Simulation summary

The 193Ir Mössbauer spectrum of Mn2CoIr9 [P4/mmm] was studied in r²SCAN, where its ⟨δ⟩ relative to Ir metal equals 0.45 mm/s.